Calculated properties

When ordered Sn0.25Si0.75O2 [Pmm2, #25] (uniaxial strain ε = -2% along [001]) is calculated with DFT-PBE, the theoretical bandgap energy is 3.30 eV.